r²SCAN+D3(BJ) run on β-tellurium monoiodide [C2/m, no. 12], 2D form, 2-layer-thick film finished: mean nearest-neighbour distance = 2.901 Å, geometric thickness (center to center of the outermost atoms) = 13.78 Å, average spacing between neighboring layers = 7.887 Å
BEEF-vdW run on AlCo2Mn (110) surface [Fm-3m, no. 225], 8.0 Å thick film finished: density of electronic states g(E) within roughly 0.2 eV on either side of the Fermi level = 0.847 states/eV per atom, near-EF spin polarization = 28.46 %, largest local magnetic moment (spin contribution) = 3.120 μ_B
DD-r²SCANH run on InYFr2I6 [Fm-3m, no. 225], Cl substituting for I (ClI), 1 out of 24 finished: theoretical maximum bandgap in the neighbourhood of the Fermi energy = 4.104 eV, theoretical energy gap between occupied and unoccupied states = 4.104 eV
GGA-PBEsol run on Pd4Co2Fe2As3P [Fmm2, no. 42] finished: longitudinal sound speed in the polycrystalline material = 5.160 km s⁻¹, S-wave velocity of the polycrystalline material = 2.259 km s⁻¹, θD from the mean sound velocity = 321.4 K
HSE run on ordered Hf0.2Ti0.8C [I4/m, no. 87] finished: density of electronic states g(E) within roughly 0.4 eV on either side of the Fermi level = 0.102 states/eV per atom
MACE-MPA-0 (machine-learned potential) run on ordered Mg0.5Hg0.5Se [Pmn2_1, no. 31], neutral Mg vacancy (VMg), pure-element reservoirs, 32-atom supercell finished: E_f = 3.3 eV
HSE06+D3(BJ) run on Pt2TiSe3Te3 [P3m1, no. 156], Sb substituting for Te (SbTe) (site 1 of 3), 1 out of 12 finished: net magnetic moment of the simulation cell (spin only) = 2.085 μ_B, largest local magnetic moment (spin contribution) = 0.622 μ_B
r²SCAN run on TiNb2Ta3C6 [P-1, no. 2], neutral Ti on the Ta site (TiTa) (site 2 of 2), pure-element reservoirs, 24-atom supercell finished: E_f = -0.7 eV
MACE-MPA-0 (machine-learned potential) run on MnYGe (001) surface [P4/nmm, no. 129], 14.3 Å thick film finished: surface energy σ = 0.8 J m-2
BEEF-vdW run on InSiTe3 [P-31m, no. 162], Sn substituting for In (SnIn), 1 out of 6 finished: energy of substitution = 0.3 eV
GGA-PBEsol run on CoPt2Si3 [P21/m] finished: volume per atom = 13 Å3/atom
PBEsol+DMFT run on GaNiPd [P4/nmm, no. 129] finished: maximum PM-phase persistent d-shell moment = 0.120 μ_B, instantaneous d-shell moment (maximum over sites) = 0.986 μ_B
HSE run on Al2In4P3As3 [Pmm2, no. 25], neutral As on the In site (AsIn) (site 3 of 4), pure-element reservoirs, 24-atom supercell (remark: doubtful: it includes the strain energy of another functional's geometry) finished: E_f = 2.1 eV
HISS run on NbTiO4 (110) surface [I4_1md, no. 109], 4.7 Å thick film (remark: doubtful: this k-mesh is coarse for a metal) finished: work function = 4.2 eV
PET-OMat-S (machine-learned potential) run on AlAuHf [P6_3/mmc, no. 194] finished: volume per atom = 18 Å3/atom
PET-MAD-S 1.6 (machine-learned potential) run on mitrofanovite Pt3Te4 (11-20) surface [R-3m, no. 166], 10.0 Å thick film finished: surface energy σ = 0.9 J m-2
AM05 run on MAX-phase GaMo2C, Si substituting for Ga (SiGa), 1 out of 8 finished: density of electronic states g(E) within roughly 0.4 eV on either side of the Fermi level = 0.576 states/eV per atom
HSE run on ordered Sn0.5Ge0.125Si0.375 [R3m, no. 160], In substituting for Sn (InSn) (site 1 of 4), 1 out of 16 finished: density of electronic states g(E) within roughly 0.4 eV on either side of the Fermi level = 0.118 states/eV per atom
r²SCAN+rVV10 run on Co13Ni3 [Amm2] finished: density of electronic states g(E) within roughly 0.4 eV on either side of the Fermi level = 0.785 states/eV per atom, near-EF spin polarization = -66.78 %, largest local magnetic moment (spin contribution) = 1.906 μ_B
r²SCAN run on LaYIn6 [P-6m2], neutral In vacancy (site 1 of 2), 24-atom cell, from the pure elements finished: E_f = 1.1 eV
r²SCAN+rVV10 run on VMnInF6 [P312, no. 149] (remark: doubtful: it includes the strain energy of another functional's geometry) finished: E_form = -2.8 eV per atom
MACE-MPA-0+D3(BJ) (machine-learned potential) run on K3Rb5Pd4S4Se4 [P1] finished: E_form = -1.0 eV per atom
HSE run on CuIr4La2As3 [P-4m2, no. 115], neutral As on the Ir site (AsIr) (site 2 of 3), 40 atoms/cell finished: density of electronic states g(E) within roughly 0.4 eV on either side of the Fermi level = 0.287 states/eV per atom
HSE run on VCuK2S4 (100) surface [Fddd, no. 70], 4.0 Å thick film finished: magnetization M = 0.2 μ_B/atom